{"formula": "LaAgO", "sg": "P4/nmm", "xc": "MACE-MPA-0 (machine-learned potential)", "formation enthalpy [eV atom⁻¹]": -2.10}